When monoclinic Al1 Ga1 O3 (Cm) (+2% strain applied along the [010] axis) is calculated with GGA-PBE, the volume is 10.4 Å³ per atom. When trigonal Ba1 K2 S2 (P-3m1) (-0.5% strain applied along the [11-20] axis) is calculated with B3PW91, the calculated band gap is 4.25 eV.